Simulation summary

| crystal | space group | functional | remark | heat of formation [eV per atom] |
|---|---|---|---|---|
| V2Co5Ni | I4/mmm, tetragonal | RPA@PBEsol | doubtful: it includes the strain energy of another functional's geometry | -0.11 |
| KNaPtAs2 | Cmcm, orthorhombic | vdW-DF2 | - | -0.56 |
| Sc3GaN4 | C2/c, monoclinic | PET-MAD-S 1.6 (machine-learned potential) | - | -1.69 |
| Tl2ReCl2Br4 | C2/m, monoclinic | DFT-r2SCAN | not the ground state | -0.95 |
| Sc3HfO6 | P21/m | DFT-PBEsol | - | -3.47 |
| Ti4CoNiAl5 | Pm, monoclinic | DFT-r2SCAN | - | -0.43 |
| Y8C3N | R-3m, rhombohedral | DFT-HSE06 | - | -0.62 |
| ZrTaW2C4 | P2_1/m, monoclinic | BEEF-vdW | doubtful: it includes the strain energy of another functional's geometry | -0.32 |
| TiTaMo2 | P4mm | DFT (LDA) | doubtful: it includes the strain energy of another functional's geometry | -0.08 |
| CdSbTe2Cl | C2/m, monoclinic | DFT-r2SCAN | - | -0.51 |
| Ba3Pb2Nb4O15 | P3m1, trigonal | DFT-HSE06 | - | -2.70 |
| Ba2Sr2PbTe5 | Amm2, orthorhombic | DFT-HSE06 | - | -1.66 |